At the PBEsol on r2SCAN+rVV10 geometries level, a polar o-phase (Pca21) Hf0.5Zr0.5O2 (111) film with 6 layers of metal ions and vacuum on both sides (polar axis c, Hf and Zr in alternate planes, with 1 × (OH⁻ added on the positive face and H⁺ added on the negative face), doped with 2 Y for Hf and 1 O vacancy per 45 Å² cell, dopants in the middle layers) (remark: not checked against measurements; the doped film is only metastable) shows an energy to dissolve bixbyite Y2O3 in the host and precipitate monoclinic HfO2 of 0.283 eV per Y.